formula, method, remark, result
K3OI(110)/CuGaS2(110) interface, r²SCAN+rVV10 with HSE06 band edges, -, valence offset (film less substrate) 1.57 eV; conduction offset (film less substrate) 1.74 eV
Pm-3m NdHg(100) on Pm-3m BaZrO3(100), r²SCAN+rVV10, this method failed a lab check: work of separation, work of separation 1.97 J/m²
Mo3Ga(110) covered by RuAl(110), r²SCAN+rVV10, -, work of separation 5.05 J/m²; shortest distance across 2.49 Å; contact potential 0.876 eV
SrTiO3(110)/BAs(110) interface, r²SCAN+rVV10 with HSE06 band edges, -, valence offset (film less substrate) -2.67 eV; conduction offset (film less substrate) -1.09 eV